Computed values

Crystal  System  Functional  Remark  Binding energy (positive if bound) relative to interstitial F 6.5 Å into the Si (Fermi level at the VBM of Si) [eV]  Binding energy (positive if bound) relative to interstitial F 6.5 Å into the Si (Fermi level at mid-gap of Si) [eV]  Binding energy (positive if bound) relative to interstitial F 6.5 Å into the Si (Fermi level at the CBM of Si) [eV]
Si dangling bond (backed by two Si and one O) with added F near the interface of HfO2/nitrided SiO2 on Si(001)  0.4 Å above the lower Si(001)/SiO2 interface, in the Si, interface 4  r2SCAN meta-GGA  one site in one model; the site was built around H, so may be tight; a lower structure may be missing; not checked against measurements  3.04  3.42  3.53